Computed values

Within r²SCAN, BeRe₃N₆ (space group #36) is found to have a bulk modulus B0 of 188 GPa.
Rb5SiO4(OH) (space group C2/m) was studied in GW (G0W0@r2SCAN), where its computed band-gap energy equals 5.58 eV.
Mg₁₀Hg₂B₁₈O₃₉ (space group #8) was studied in r²SCAN, where its average volume per atom equals 9.3 Å3/atom.
HfZrO₄ (space group #14) was studied in r²SCAN, where its degree of elongation of the equilibrium particle shape equals 1.2, its ECS flatness equals 1, its relative area of the most exposed facet family in the Wulff construction equals 33 %, its Wulff-averaged surface energy equals 1.44 J/m2, its energy of formation of a 5 nm nanocrystal equals -3.573 eV/atom and its sphericity Ψ of the equilibrium particle shape equals 0.93.
Within r²SCAN, the (0001) surface of Ta6In3C4 (space group R-3m) is found to have a surface energy σ of 0.68 J/m2.
Within HSE06, InGa₃Te₄ (space group #6) is found to have a computed band-gap energy of 1.60 eV.
A (101) slab of RhMo₂O₆ (space group #136) was studied in r²SCAN, where its surface energy σ equals 0.89 J/m2.
Ga₂Ge₂O₇ (space group #15) was studied in HSE06, where its computed min. direct gap equals 4.79 eV and its computed E_gap with SO coupling equals 4.79 eV.